Calculated properties

Compound; Symmetry; Case; Theory; Result
Gd2TiN3; Immm; -1% biaxial strain in the (100) plane; PBEsol; "largest Ti–ligand distance in the first coordination shell 2.335 Å; εzz (z normal to the (100) plane) 0.629 %"
Ti2CuAl3; Cm; +0.75% biaxial strain in the (010) plane; r2SCAN; "largest Ti–ligand distance in the first coordination shell 2.988 Å; εzz (z normal to the (010) plane) -0.762 %"
TiVGe4; F222; -0.8% uniaxial strain along [100]; PBE; "largest Ti–ligand distance in the first coordination shell 2.856 Å; average lateral strain 0.147 %"
TiW2; Cmmm; -1.5% biaxial strain in the (001) plane; PBE; "largest Ti–ligand distance in the first coordination shell 3.212 Å; εzz (z normal to the (001) plane) 1.674 %"